First-principles data

When HfPd2Te4Se2 (space group #156) ((0001) biaxial strain, ε = -1.6%) is calculated with PBE+D3(BJ), the density of states within about 0.2 eV of the Fermi level is 0.487 states/eV per atom, the energy relative to the unstrained cell is 4.479 meV/atom and the mean in-plane stress, positive in tension is -1.817 GPa.
When Fe4Co3 (space group #146) (at 10 GPa) is calculated with r2SCAN meta-GGA, the density of states within about 0.2 eV of the Fermi level is 0.746 states/eV per atom, the spin polarisation near the Fermi level is -66.12 % and the largest spin moment on one atom is 2.598 μB.
We ran rVV10 on MnFe2Co (space group Cmmm) (+4.5% biaxial strain in the (100) plane, other dimensions held) and found that its density of states within about 0.2 eV of the Fermi level is 1.219 states/eV per atom, its mean Fermi velocity is 2.507 10⁵ m/s, its spin polarisation near the Fermi level is 13.22 % and its largest spin moment on one atom is 2.380 μB.
We ran r2SCAN meta-GGA on TiTaNb2N4 (space group #156) ((0001) biaxial strain, ε = +1.5%) and found that its density of states within about 0.2 eV of the Fermi level is 0.293 states/eV per atom, its energy relative to the unstrained cell is 10.61 meV/atom and its mean in-plane stress, positive in tension is 10.56 GPa.
We ran DFT (PBE) on CaCu2Si2 (space group #139) (at 6 GPa) and found that its density of states within about 0.2 eV of the Fermi level is 0.291 states/eV per atom.
We ran DFT (PBEsol) on La2PtSi6 (space group #38) and found that its density of states within about 0.2 eV of the Fermi level is 0.355 states/eV per atom.
When NbCrB7C (space group #6) (at the lattice parameters of VCrB7C) is calculated with DFT (PBEsol), the density of states within about 0.2 eV of the Fermi level is 0.107 states/eV per atom.
When CdSnP2 (cadmium tin phosphide) (space group #160) (-1.5% axial strain in the [0001] direction) is calculated with DFT (PBEsol), the density of states within about 0.2 eV of the Fermi level is 0.133 states/eV per atom, the energy relative to the unstrained cell is 1.627 meV/atom and the uniaxial stress, positive in tension is -1.332 GPa.